Calculated properties

Calculations on monoclinic CsAgCdSe2 (#14) with r2SCAN+rVV10 yield a volume per atom of 28.2 Å³/atom.
With r2SCAN, we obtain for orthorhombic LiSi6As3 (#36) (temperature: 300, grain: 50) a κL along the highest-κ direction at 300 K (r2SCAN, BTE) of 14.81 W/m-K, an isotopically pure average lattice thermal conductivity at 300 K (r2SCAN, BTE) of 13.19 W/m-K, a four-phonon scattering fraction for heat-carrying modes at 300 K from the Boltzmann transport equation with r2SCAN of 11 %, a thermal-conductivity-weighted median phonon mean free path at 300 K from r2SCAN BTE calculations of 222.8 nm, a lattice thermal conductivity along the a axis at 300 K from the Boltzmann transport equation with r2SCAN of 11.19 W/m-K and a phonon thermal conductivity along b at 300 K from r²SCAN Boltzmann transport calculations of 13.12 W/m-K.
With r2SCAN+rVV10, we obtain for Li2CeBr6 (C2/m) a calculated band gap of 1.13 eV.
Calculations on rhombohedral Ti2B2C (#166) with r2SCAN yield a ρph(300 K) along the best-conducting direction (r2SCAN) of 6.39 μΩ·cm, a resistivity anisotropy ρ_max/ρ_min (r2SCAN) of 1.05, a phonon contribution to the resistivity at 77 K (Ziman formula, r2SCAN meta-GGA) of 0.17 μΩ·cm, a temperature coefficient of the phonon-limited resistivity at 300 K of 0.56 % per K, a Drude relaxation time at 300 K (r2SCAN) of 51.2 fs and a plasma energy ħω_p (r2SCAN) of 3.80 eV.